1. Al2GaInP4 with a dopant density of 3 × 10¹⁶ cm⁻³ over a thickness of 1.4 µm: VASP (mBJ) electrical breakdown voltage 75.0 V, electron-initiated impact ionisation threshold 3.41 eV
2. 1.4-µm-thick AlGa3As2P2 layer doped at 1 × 10¹⁵ cm⁻³: VASP (PBE) electrical breakdown voltage 54.3 V, log10 of the tunneling current at the breakdown voltage -18.2 A/cm², electron-initiated impact ionisation threshold 2.57 eV
3. 10 um 4H-GaN (dopant conc. 2E+15 cm-3): VASP (mBJ) electrical breakdown voltage 2370 V, peak E-field at breakdown 2.56 MV/cm, e⁻ drift velocity at breakdown 0.859 10⁷ cm/s
4. 9 µm of 2H-C, doped to 2e15 cm⁻³: Quantum ESPRESSO (PBE) electrical breakdown voltage 2490 V, peak E-field at breakdown 3.05 MV/cm, field for an electron ionization rate of 10⁴ cm⁻¹ 7.32 MV/cm, e⁻ drift velocity at breakdown 1.52 10⁷ cm/s
5. 0.5-µm-thick AlGaAs2 layer doped at 1 × 10¹⁵ cm⁻³: VASP (mBJ) electrical breakdown voltage 22.9 V, e⁻ drift velocity at breakdown 0.522 10⁷ cm/s, field for a hole ionization rate of 10⁴ cm⁻¹ 0.456 MV/cm
6. 10 µm of 2H-AlGaN2, doped to 2.3e16 cm⁻³: Quantum ESPRESSO (PBE) electrical breakdown voltage 1170 V, peak E-field at breakdown 3.34 MV/cm, log10 of the tunneling current at the breakdown voltage -3.82 A/cm², hole ionization threshold 3.90 eV
7. ZB-AlN of thickness 10 µm with 1 × 10¹⁶ dopants per cm³: Quantum ESPRESSO (PBE) electrical breakdown voltage 2030 V, log10 of the tunneling current at the breakdown voltage -12.7 A/cm², field for an electron ionization rate of 10⁴ cm⁻¹ 23.6 MV/cm, e⁻ drift velocity at breakdown 1.05 10⁷ cm/s, hole ionization threshold 3.92 eV
8. 20 µm of 2H-SiC, doped to 2e15 cm⁻³: PBE bands corrected to HSE06 with PBE electron-phonon scattering, in energy-diffusion and device equations electrical breakdown voltage 2170 V